DFT results

YScAlN3 [Imm2] was studied in DFT (PBEsol), where its largest N–ligand distance in the first coordination shell equals 2.361 Å.